First-principles data

## amorphous SiO2 on amorphous InGaZnO4 (model 2), O atom (bonded to 2 Si at 1.63 to 1.64 Å with an angle of 116°; 2.7 Å into the amorphous SiO2 from the interface) in a stack
HSE06 hybrid DFT results
remark: one small model of the interface
ground-state IAO charge of O: -0.92 e

## SiO2 on Si(001) (model 3), O atom (bonded to 2 Si at 1.63 to 1.66 Å with an angle of 130°; 3.4 Å from the defect's centre; 0.8 Å into the amorphous SiO2 from the interface) at a Si dangling bond (backed by three Si) (charge 0; spin moment 1 μB; 0.9 Å into the Si from the interface) in a stack
HSE06 hybrid DFT results
remark: one small model of the interface
ground-state IAO charge of O: -0.89 e

## m-HfO2(001) on a-SiO2, O atom (bonded to 1 Si at 1.63 Å and 1 Hf at 1.99 Å with an angle of 103°; 2.2 Å from the defect's centre; 0.5 Å into the amorphous SiO2 from the interface) at interstitial H (charge -1; 1.3 Å into the amorphous SiO2 from the interface) in a stack
HSE06 hybrid DFT results
remark: one small model of the interface
ground-state IAO charge of O: -0.88 e

## Si(001)/SiO2/HfO2 stack, O atom (bonded to 2 Si at 1.60 to 1.70 Å with an angle of 152°; 2.3 Å from the defect's centre; 1.0 Å into the amorphous SiO2 from the Si/SiO2 interface at the channel's upper face) at interstitial H (charge -1; 0.9 Å into the amorphous SiO2 from the Si/SiO2 interface at the channel's upper face) in a stack
HSE06 hybrid DFT results
remark: one small model of the interface
ground-state IAO charge of O: -0.93 e

## SiO2/Si0.75Ge0.25(001) strained to Si, O atom (bonded to 1 Si at 1.53 Å; 0.0 Å from the defect's centre; 5.4 Å into the amorphous SiO2 from the interface) at an O dangling bond (backed by one Si) (charge -1; 5.5 Å into the amorphous SiO2 from the interface) in a stack
HSE06 hybrid DFT results
remark: one small model of the interface; the alloy is an ordered stand-in
ground-state IAO charge of O: -1.06 e